Simulation summary

crystal & space group & system & method & result \\
\hline
wurtzite GaN & P63mc & Cd on Ga's site next to Ge on Ga's site & r²SCAN & E(d = 4.5 Å) − E(nearest pair) for q = 0 (lowest found) 0.20 eV \\
bixbyite yttrium(III) oxide & - & F$_\text{O}$–Zr$_\text{Y}$ complex & r²SCAN & E(d = 4.0 Å) − E(nearest pair) for q = +2 (lowest found) -0.14 eV; E(d = 4.22 Å) − E(nearest pair) for q = +2 (lowest found) -0.16 eV; E(d = 4.47 Å) − E(nearest pair) for q = +2 (lowest found) -0.18 eV; E(d = 4.49 Å) − E(nearest pair) for q = +2 (lowest found) -0.18 eV; E(d = 4.5 Å) − E(nearest pair) for q = +2 (lowest found) -0.15 eV; E(d = 4.51 Å) − E(nearest pair) for q = +2 (lowest found) -0.15 eV \\
argutite (germanium oxide) & - & F$_\text{O}$–N$_\text{O}$ complex & r²SCAN & E(d = 3.76 Å) − E(nearest pair) for q = 0 (lowest found) 0.31 eV; E(d = 3.82 Å) − E(nearest pair) for q = 0 (lowest found) 0.23 eV; E(d = 4.3 Å) − E(nearest pair) for q = 0 (lowest found) 0.47 eV; E(d = 4.41 Å) − E(nearest pair) for q = 0 (lowest found) 0.46 eV \\
monoclinic gallia & - & Si$_\text{Ga}$–Si$_\text{Ga}$ complex & r²SCAN & E(d = 4.34 Å) − E(nearest pair) for q = +2 (lowest found) -0.10 eV \\